Simulation summary

Task: estimate the HSE result for rock-salt AlAs (Fm-3m).
Answer: density of electronic states g(E) within roughly 0.4 eV on either side of the Fermi level 0.300 states/eV per atom

Q: What does r²SCAN give for Ga2ScZr6O3 (C2/m, No. 12)?
A: The lowest optical-branch frequency at the BZ center (negative for an imaginary mode) is 74.00 1/cm.

Task: estimate the PET-MAD-S 1.6 (machine-learned potential) result for Be2Hg2STe3 (Pmm2).
Answer: ΔH_f -0.34 eV per atom

Q: What does r²SCAN give for chalcopyrite SnZnP2 (uniaxial [001] strain of +0.8%) (remark: without LO-TO splitting)?
A: The highest Γ-point phonon frequency is 354 1/cm.

Q: What does GGA-PBEsol give for BeAg2TiS4 (I-42m) (-2% uniaxial strain along [100])?
A: The strain energy per atom is 0.832 meV atom⁻¹ and the axial stress under uniaxial loading (tensile positive) is -0.667 GPa.

Q: What does GGA-PBEsol give for GaAuBa4 (P4/mmm, No. 123)?
A: The V/N is 40.1 Å³ per atom.

Q: What does PET-OMat-S (machine-learned potential) give for GaLa5 (Cmmm, No. 65)?
A: The isotropic shear modulus μ (Hill approximation) is 10.69 GPa, the E_VRH is 28.75 GPa, the Poisson's ratio from the Hill-averaged bulk and shear moduli is 0.345, the v_L (polycrystal) is 2.632 km/s, the polycrystalline transverse sound velocity is 1.281 km/s and the Debye temperature Θ_D from the average sound velocity is 134.3 K.

Q: What does HSE give for Cd6ZrO8 (Fm-3m) (remark: doubtful: it includes the strain energy of another functional's geometry)?
A: The ΔH_f is -1.50 eV per atom.

Task: estimate the LDA result for AuSiAs (R3m, No. 160).
Answer: theoretical lowest direct band-gap energy E_dir 1.200 eV

Task: estimate the r²SCAN result for OsCsF6 (R-3, No. 148) (uniaxial strain ∥ [1-100]: +3%, transverse dimensions constant).
Answer: theoretical E_g 2.14 eV

Task: estimate the GGA-PBEsol result for Ge4SSe2Te (P4/mmm, No. 123) (remark: without LO-TO splitting).
Answer: highest Γ-point phonon frequency 187 1/cm

Q: What does LDA give for Rb2Pt (Fm-3m)?
A: The direction-averaged hole mass m_h (harmonic mean) is 4.118 m_e, the isotropic shear modulus μ (Hill approximation) is 6.14 GPa, the E_VRH is 16.84 GPa, the C11 is 36.31 GPa and the C12 is 14.61 GPa.

Q: What does r²SCAN give for Sn2ZnCuBa2 (P-6m2, No. 187)?
A: The basal-plane ρ_e-ph at room temperature is 21.60 μΩ-cm, the 300 K lattice-scattering resistivity along c is 3451 μΩ-cm, the λ is 0.252 and the electron mean free path at room temperature is 11.70 nm.

Q: What does r²SCAN give for OsTa2 (P-3m1, No. 164)?
A: The density of electronic states g(E) within roughly 0.2 eV on either side of the Fermi level is 0.359 states/eV per atom.

Task: estimate the GGA-PBEsol result for Zn2IrMg (I4/mmm, No. 139).
Answer: lowest optical-branch frequency at the BZ center (negative for an imaginary mode) 127.1 1/cm, basal-plane ρ_e-ph at room temperature 11.13 μΩ-cm, 300 K lattice-scattering resistivity along c 13.32 μΩ-cm, λ 0.381 and electron mean free path at room temperature 10.90 nm

Task: estimate the HSE result for Hg5Be2Te7 (R3m, No. 160).
Answer: theoretical lowest direct band-gap energy E_dir 0.366 eV and direction-averaged hole mass m_h (harmonic mean) 0.105 m_e

Q: What does SG4 give for ScAlSi (I4/mmm)?
A: The ΔH_f is -0.64 eV per atom.

Q: What does AM05 give for Au2Mn (Immm, No. 71) (remark: doubtful: it includes the strain energy of another functional's geometry)?
A: The ΔH_f is -0.04 eV per atom.

Task: estimate the r²SCAN result for TlAgGeF6 (P312, No. 149) (-3% (0001) biaxial strain).
Answer: lowest optical-branch frequency at the BZ center (negative for an imaginary mode) -49.26 1/cm, direction-averaged optical dielectric constant 2.350, static refractive index n(0) averaged over directions 1.533 and double refraction (n_e − n_o) -0.011

Task: estimate the HSE06+D3(BJ) result for Ga3BiS2Te4 (R3m, No. 160).
Answer: V/N 24.6 Å³ per atom

Task: estimate the GGA-PBEsol result for InScN2 (Amm2, No. 38) (remark: without LO-TO splitting).
Answer: highest Γ-point phonon frequency 561 1/cm

Q: What does GGA-PBEsol give for AgC2N3 (Pnma, No. 62) (uniaxial [001] strain of -1%) (remark: without LO-TO splitting)?
A: The highest Γ-point phonon frequency is 2336 1/cm.

As measured, unstrained NaSbSe2 (Fm-3m) has a band gap of 1.3 eV (298 K, approximate).
Q: What does r²SCAN give for NaSbSe2 (R-3m) (+0.75% biaxial strain in the (11-20) plane)?
A: The theoretical E_g is 0.91 eV.

Q: What does PET-OMat-S (machine-learned potential) give for AlHfTi6 (P-6m2, No. 187) (+1% (0001) biaxial strain, out-of-plane dimension fixed) (remark: without LO-TO splitting)?
A: The highest Γ-point phonon frequency is 243 1/cm.

Task: estimate the r²SCAN result for GaSc2Y2N5 (Immm, No. 71).
Answer: electron effective mass 0.34 m_e

Task: estimate the MACE-MPA-0 (machine-learned potential) result for NaBa2TaO5 (Immm) (remark: doubtful: the cell is unstable against strain in DFT).
Answer: isotropic shear modulus μ (Hill approximation) 15.64 GPa, E_VRH 44.02 GPa, Poisson's ratio from the Hill-averaged bulk and shear moduli 0.407, v_L (polycrystal) 4.187 km/s, polycrystalline transverse sound velocity 1.655 km/s and Debye temperature Θ_D from the average sound velocity 212.8 K

Q: What does GGA-PBEsol give for AuZr4Hf (P4/mmm, No. 123)?
A: The V/N is 21.1 Å³ per atom.

Q: What does MS-PBEl give for Zn5Hg3S5Se3 (P3m1, No. 156) (-2.4% (0001) biaxial strain)?
A: The theoretical E_g is 0.00 eV.

Task: estimate the vdW-DF2 result for Ti2Hf2SSe7 (P3m1, No. 156) (+2% (0001) biaxial strain).
Answer: average in-plane stress (tensile positive) 2.156 GPa and strain energy per atom 7.745 meV atom⁻¹

Task: estimate the PET-MAD-S 1.6+D3(BJ) (machine-learned potential) result for BiAgLi2Br6 (R3, No. 146).
Answer: lowest optical-branch frequency at the BZ center (negative for an imaginary mode) 41.75 1/cm

Q: What does optB88-vdW give for CuPt2Hf (P4/mmm, No. 123)?
A: The V/N is 15.9 Å³ per atom.

Task: estimate the GGA-PBEsol result for MnMoCr2 (R-3m, No. 166) (remark: doubtful: a reported test of magnetic order or of stability may not show what is said of it).
Answer: net magnetization 0.06 Bohr magnetons per atom